Calculated properties

* N3≡Ga• dangling bond near the SiO2/GaN polar-face interfaces, SiO2/GaN interface 1, gallium-polar (0001) orientation of the GaN, 0.7 Å into the GaN: HSE (remark: one site in one model; one charge is only metastable; this method failed its lab check on Si and SiC) transition level above valence band of GaN (0/-1) 3.76 eV
* V_N near the Al2O3/GaN(0001) interface, 6.1 Å into the GaN from interface 2 (N-face (000-1) GaN against Al2O3), site bonded to 4 Ga: HISS (remark: one site in one model; not converged with the cell's size; the same calculation in HSE06 missed its lab check) transition level above valence band of GaN (+3/+1) 1.15 eV